Within DFT-r2SCAN, the (100) NaHgPS4 surface (I-4) (9.5 Å thick) (remark: doubtful: the cells may differ in a second way, such as a distortion that only some of them made, so their differences needn't come from the stated change) is found to have a surface energy per unit area of 0.1 J m-2.

Within HISS, the (10-10) CaY2Cu6 surface (P6/mmm) (18.8 Å thick) is found to have a WF of 3.5 eV.

Within N12, a neutral missing Pd atom (next to 6 Pd and 6 Pt) in Pt2Pd5 (C2/m) (28-atom supercell, Pd-rich conditions) (remark: doubtful: it includes the strain energy of another functional's geometry) is found to have a defect formation energy of 1.5 eV.

Within SevenNet-l3i5 (machine-learned potential), Fe8Al3 (R-3m) is found to have a G_VRH of 50.65 GPa, a Young's modulus (Voigt–Reuss–Hill average) of 136.3 GPa, an elastic modulus C11 of 260.4 GPa, an elastic modulus C12 of 100.9 GPa, an elastic modulus C13 of 77.89 GPa and an elastic modulus C33 of 289.5 GPa.

The (110) surface of ZrIrPdAl (F-43m) (9.0 Å film) was studied in DFT (LDA), where its near-Fermi-level density of states (DOS, window half-width ≈ 0.2 eV) equals 0.644 states/eV per atom.

Within DFT-PBEsol, a neutral Pb vacancy (site 2 of 2) in Pb2HfTiO6 (Cm) (30-atom cell, from the pure elements) is found to have a defect formation energy of 4.5 eV.

Within DFT-HSE06, Ca3Zn2As4 (C2/m) (remark: doubtful: it includes the strain energy of another functional's geometry) is found to have a formation energy per atom of -0.9 eV per atom.

Within DFT-r2SCAN, Sr substituting for K (18-fold site) in K2PdO2 (Cmc21) (1 in 12) is found to have a lattice constant a of 3.189 Å, a b-axis length of 10.66 Å, a lattice parameter c of 9.684 Å, a mean dopant-site bond length (CN = 2) of 2.461 Å and a change in average atomic volume of -0.333 %.